Calculated properties

In2Ga3As2Sb3 (Imm2, No. 44), (100) slab, 8.6 Å thick layer
functional: vdW-DF3-opt1
remark: doubtful: it includes the strain energy of another functional's geometry
γ_surf: 0.6 J m⁻²

A15 W, (110) slab, 11.6 Å thick layer
functional: EAM (force field)
γ_surf: 2.0 J m⁻²
measured: W (Im-3m): mean surface energy 2.8 J/m² (solid-vapor surface)

PtPd3Cu3 (R-3, No. 148), (0001) slab, 8.7 Å thick layer
functional: EAM (force field)
γ_surf: 1.7 J m⁻²

Ba4Rh2AuZn (P-6m2, No. 187), (11-20) slab, 11.3 Å thick layer
functional: HISS
remark: doubtful: it includes the strain energy of another functional's geometry
γ_surf: 0.5 J m⁻²

Ru3Co3Ni2Al4 (P2/m, No. 10), (100) slab, 18.2 Å thick layer
functional: HSE06
remark: doubtful: it includes the strain energy of another functional's geometry
γ_surf: 2.0 J m⁻²

ScAgGe (P-6m2, No. 187), (11-20) slab, 10.8 Å thick layer
functional: vdW-DF-cx
remark: doubtful: it includes the strain energy of another functional's geometry
γ_surf: 1.6 J m⁻²

Y2Zr2O7 (C2/m, No. 12), (010) slab, 4.7 Å thick layer
functional: r2SCAN
γ_surf: 1.4 J m⁻²

Zr2Ag3 (I4/mmm, No. 139), (110) slab, 4.7 Å thick layer
functional: r2SCAN+SOC
remark: doubtful: it includes the strain energy of another functional's geometry
γ_surf: 1.4 J m⁻²

michenerite (PdBiTe), (001) slab, 10.0 Å thick layer
functional: r2SCAN+SOC
remark: doubtful: it includes the strain energy of another functional's geometry
γ_surf: 0.4 J m⁻²

AuNiBi2 (P-3m1, No. 164), (10-10) slab, 11.3 Å thick layer
functional: HSEsol+SOC
remark: doubtful: it includes the strain energy of another functional's geometry
γ_surf: 0.6 J m⁻²

Ca3Pd2Au (Cmmm, No. 65), (010) slab, 22.2 Å thick layer
functional: PET-OMat-S (machine-learned potential)
γ_surf: 0.6 J m⁻²

CaNiPN (P4/nmm, No. 129), (100) slab, 10.9 Å thick layer
functional: r2SCAN
γ_surf: 1.4 J m⁻²

LaCrS3 (Pnma, No. 62), (010) slab, 5.7 Å thick layer
functional: r2SCAN
γ_surf: 1.0 J m⁻²

Mg5Rh4Pd (P4/mmm, No. 123), (110) slab, 8.8 Å thick layer
functional: r2SCAN
γ_surf: 1.6 J m⁻²

Pd4Ag3Ga (I4/mmm, No. 139), (100) slab, 8.3 Å thick layer
functional: MACE-MPA-0 (machine-learned potential)
γ_surf: 1.0 J m⁻²

ZrW4Mo5 (P4/mmm, No. 123), (101) slab, 9.3 Å thick layer
functional: HISS
remark: doubtful: it includes the strain energy of another functional's geometry
γ_surf: 3.8 J m⁻²